gas-phase reaction Sn(NEtMe)2 → Sn(NEtMe) + NEtMe by a collision-limit estimate on ωB97M(2)//PBE0-D3(BJ) (remark: not checked against measurements) → log10 of an upper bound on the high-pressure rate constant in s⁻¹ (200 °C) -7.7, log10 of an upper bound on the high-pressure rate constant in s⁻¹ (300 °C) -2.8, log10 of an upper bound on the high-pressure rate constant in s⁻¹ (400 °C) 0.7